r2SCAN, from the optical spectrum gives cubic perovskite SrNbO3 (space group Pm-3m) a plasma energy of the free electrons of 4.81 eV.

r2SCAN+D4, from the optical spectrum predicts that Y5ZrN4F4 (space group R-3m) has a plasma energy of the free electrons of 3.88 eV.